Crystal  Space group  Method  Magnetization M [μB per atom]
ZrNi6Al6  #71  r²SCAN  0.05
CaYSc2  P4mm  r²SCAN  0.00
MoFeB  #63  r²SCAN  0.00
Rb2NpO4  I4/mmm  r²SCAN  0.00
MgTi2CoIr2Ga2  #115  r²SCAN  0.00
La4CoO8  C2/c  r2SCAN+U  0.08
SrNiRh  #74  r²SCAN  0.00
FeO  C2/c  r2SCAN+U  0.00
MnTaO3F  #2  r2SCAN+U  0.00
Sr4NiRh3O12  #229  r2SCAN+U  0.40
Ca6AlCr3Si6O24  C2/c  r2SCAN+U  0.07
HfTiFe2Co2Al2  #115  r²SCAN  0.00
GdMoO4F  P21/c  r²SCAN  0.00
Fr2Pu3O8(TeO3)2  #2  r2SCAN+U  0.29
TaFe3B2  #191  r²SCAN  0.00
ReBr2Cl2  #12  r2SCAN+rVV10  0.00